r²SCAN predicts that the (10-10) surface of Zr2PtAl3 (P63/mmc) has a surface energy γ of 1.71 J/m2. PBEsol predicts that a (110) slab of antiperovskite Cr3GaN (spin-unpolarized) has a surface energy γ of 2.67 J/m2. PBEsol gives a (111) slab of Heusler Au2ZrIn a surface energy γ of 1.12 J/m2. r2SCAN+rVV10 gives a (100) slab of Cd2 Hg1 Se1 Te2 (Cmc2_1) a surface energy γ of 0.31 J/m2. PBEsol predicts that a (10-12) slab of niccolite (NiAs) (spin-unpolarized) has a surface energy γ of 1.10 J/m2. r2SCAN+rVV10 predicts that a (111) slab of Co1 Hg11 Mg4 S16 (I-42m) (remark: may be polar) has a surface energy γ of 0.67 J/m2. r²SCAN predicts that a (114) slab of Ca1 Mg3 Te16 Zn12 (I-4m2) has a surface energy γ of 0.31 J/m2. r²SCAN predicts that a (210) slab of ordered Sr0.5Ca0.5Al2 (F-43m) has a surface energy γ of 0.98 J/m2. r2SCAN+D4 gives a (102) slab of Al1 C3 Ho3 (Pnma) (remark: perhaps lowered by a distortion) a surface energy γ of 1.78 J/m2. r2SCAN+rVV10 predicts that a (21-30) slab of Cs1 K2 (P6_3/mmc) has a surface energy γ of 0.13 J/m2. r2SCAN+rVV10 gives a (10-1) slab of Nb2 S1 Te2 (P2_1/m) a surface energy γ of 0.36 J/m2. r²SCAN predicts that a (011) slab of C1 Li1 N1 S1 (Pnma) has a surface energy γ of 0.09 J/m2. r²SCAN predicts that the (100) surface of BaPtAuSn2 (P4/nmm) has a surface energy γ of 0.76 J/m2. r²SCAN predicts that a (11-22) slab of La5 Pb3 (P6_3/mcm) has a surface energy γ of 0.77 J/m2. r²SCAN predicts that a (111) slab of Pd1 Pt7 (Fm-3m) has a surface energy γ of 1.68 J/m2. r²SCAN gives a (140) slab of orthorhombic CaSnO3 a surface energy γ of 1.51 J/m2. r2SCAN+rVV10 predicts that the (001) surface of La2Ni2Cu (Immm) (no spin) has a surface energy γ of 1.13 J/m2. r²SCAN gives the (112) surface of Mg2AgAl (Cmcm) a surface energy γ of 0.90 J/m2. r²SCAN gives a (110) slab of Cu3 Ga1 S4 (I-42m) a surface energy γ of 0.57 J/m2. r²SCAN gives a (100) slab of B1 Ni3 Si1 (C2/m) (spin-unpolarized) a surface energy γ of 1.92 J/m2. r²SCAN predicts that a (311) slab of cubic Co3O4 (remark: may be polar) has a surface energy γ of 1.98 J/m2. r²SCAN predicts that a (110) slab of Ca3 Ga2 Pt2 (Pbcm) has a surface energy γ of 0.94 J/m2. r2SCAN+rVV10 gives the (011) surface of HgAlI4 (P-1) a surface energy γ of 0.18 J/m2. r²SCAN gives a (10-10) slab of Ga2 O6 Sr3 (R-3m) (remark: perhaps lowered by a distortion) a surface energy γ of 1.00 J/m2.